DFT results

crystal; space group; case; functional; energy of formation [eV/atom]
BaSn2As2; R-3m; -; r²SCAN+rVV10; -0.66
Ag2WMg; P2/m, #10; -; DFT-r2SCAN; -0.06
Tl2PoTe3; P-3m1; -; r²SCAN+rVV10; -0.19
Fe2ZrO5; C2/c; -; DFT-r2SCAN; -2.37
SnSiF; C2/m, #12; -; r²SCAN+rVV10; -1.32
Cu4PdNiMn2; P4/mmm, #123; -; DFT-r2SCAN; -0.13
Sn2Ru4TaLu; P4/mmm, #123; -; DFT-r2SCAN; -0.47
NaLaCu2O4; I4/mmm; -; r²SCAN+U; -1.88
AlGaPtO5; P2/m, #10; -; DFT-r2SCAN; -1.90
CaCu2O3; C2/c; -; r²SCANh; -1.59
Au3TlSe2; P-3m1, #164; -; r²SCAN+rVV10; -0.12
PtSiSb2; Pmn21, #31; -; r²SCAN+rVV10; -0.37
Co20Ti3B6; Fm-3m, #225; -; DFT-r2SCAN; -0.27
Fe4Nb2Hf2Ge3Si4; Cmm2, #35; -; DFT-r2SCAN; -0.33
Ru2Li2Ge2B; I4/mmm, #139; -; DFT-r2SCAN; -0.17
InTlO3; R-3, #148; -; DFT-r2SCAN; -1.29
MoLu2O5; C2/m, #12; -; DFT-r2SCAN; -3.16
Sc3BiO6; Ia-3, #206; -; r²SCAN+rVV10; -3.18
TaZrSc2N5; Cmc21, #36; -; DFT-r2SCAN; -1.78
Al4Pt3Mn4; P4/mmm, #123; -; DFT-r2SCAN; -0.73
Co2ThSi2; I4/mmm, #139; NM calculation; DFT-r2SCAN; -0.70
VBi2CsO6; Cc, #9; -; r²SCAN+rVV10; -1.96
PtTi2Te4; R-3m; -; r²SCAN+rVV10; -0.59
Pd (palladium); Cmcm, #63; NM calculation; DFT-r2SCAN; 0.04